Ir4Ni (R-3m), Cu substituting for Ni, 1 in 7 by DFT-r2SCAN → mean density of states in a window of roughly ±0.4 eV centred on E$_{F}$ 1.036 states/eV per atom
Fe$_{3}$Pd$_{4}$Ni (C2/m) by DFT-HSE06 (remark: doubtful: it relaxed to a cell whose proportions differ from the given one's by over 8%) → mean density of states in a window of roughly ±0.4 eV centred on E$_{F}$ 0.300 states/eV per atom, DOS spin polarization near E$_{F}$ -40.06 %, highest spin magnetic moment among all atomic sites 3.653 μB
Mg$_{2}$ScZn (F$\bar{4}$3m) by mTASK → mean density of states in a window of roughly ±0.4 eV centred on E$_{F}$ 0.351 states/eV per atom
Zr$_{2}$Ta$_{3}$Si$_{4}$ (P2$_{1}$/c) by HSE12s → mean density of states in a window of roughly ±0.4 eV centred on E$_{F}$ 0.283 states/eV per atom